{"compound": "clean (110)-oriented InP surface", "system": "surface In atom (bonded to 3 P, and to F of the adsorbate; 0.3 Å below the adsorbate-free surface's top heavy atom) beside reacted F2 (split into F (on P) and F (on In)), coverage 0.68 per nm²", "method": "r2SCAN ΔSCF on r2SCAN+rVV10 geometries", "remark": "its lab check passed, but had no case like this; other products may be lower", "In 3d5/2 BE shift from the substrate signal [eV]": -0.20, "In 3d5/2 initial-state shift vs. the substrate line [eV]": -0.61, "final-state contribution to the In 3d5/2 core-level shift relative to the substrate peak [eV]": 0.41}